AuKO$_{2}$ (Cmcm) (-1% uniaxial strain along [001]) was studied in PBE+D3 (remark: doubtful: the k-points may have missed a band edge, or a crossing of bands), where its electron effective mass equals 1.25 m_e. AlGaAsSb (P3m1) was studied in PBE, where its electron effective mass equals 0.12 m_e. Mg3Zn2O5 (R-3m) was studied in SCAN, where its electron effective mass equals 0.35 m_e. Within PBEsol, InSc$_{5}$N$_{6}$ (C2/m) is found to have an electron effective mass of 0.25 m_e. Within PW91, a freestanding sheet of FeScCl$_{6}$ (+2% biaxial strain in its plane) (remark: doubtful) is found to have an electron effective mass of 4.20 m_e. pyrite-type PtP$_{2}$ (+3% biaxial strain in the (001) plane) was studied in r2SCAN, where its electron effective mass equals 0.20 m_e. Within SCAN, ferroelectric NbLiO$_{3}$ (R3c) (-1.5% biaxial strain in the (0001) plane) (remark: doubtful) is found to have an electron effective mass of 1.11 m_e. Within PBE, Rb3AuO2 (R-3c) is found to have an electron effective mass of 1.06 m_e. TaBiPb$_{2}$O$_{6}$ (I4/m) was studied in LAK, where its electron effective mass equals 0.41 m_e. Within PBEsol, NbCu$_{3}$Se$_{3}$S (R3m) is found to have an electron effective mass of 1.08 m_e. Within PBEsol, Zn$_{3}$MgHg$_{2}$Se$_{6}$ (Cm) is found to have an electron effective mass of 0.06 m_e. Ge$_{2}$N$_{2}$O (Imm2) (-1.5% uniaxial strain along [010]) was studied in PBEsol+D3(BJ), where its electron effective mass equals 0.32 m_e.